DFT results

- C8H4Cr2S8P2 (Cmce): r²SCAN (remark: doubtful) mean electron effective mass 3.74 m_e
- YMnCuP2 (I-4m2): MS1 (remark: not the ground state) net magnetic moment 0.40 μB/atom
- Sn4K2SeS7 (P1), (010) biaxial strain, ε = +2%: PBEsol volume 29.9 Å³/atom
- titanium iridium silicide (TiIrSi) (Pnma), P = 15 GPa: TASK reflectance at 589 nm 52.46 %, refractive index at 589 nm 3.760, extinction coefficient at 589 nm 2.997, refractive index at 193 nm 2.024, extinction coefficient at 193 nm 2.208